crystal  space group  system  functional  cell volume per atom [Å³/atom]
HfSnPtSe6  R3  at 2 GPa  HSE06+D3  23.3